crystal; system; method; remark; energy of the transition state relative to the neutral site alone and HF in the gas [eV]
near-interfacial V_O in model 2 of an amorphous HfO2/SiO2 bilayer, both layers amorphous; 1.2 Å into the amorphous SiO2 from interface 1, total charge 0, reaction: Si-Si + HF → Si-F + H-Si; RPBE; "one path at one site in one model; an end point may not be fully relaxed; may include a change elsewhere in the stack; not checked against measurements"; 1.75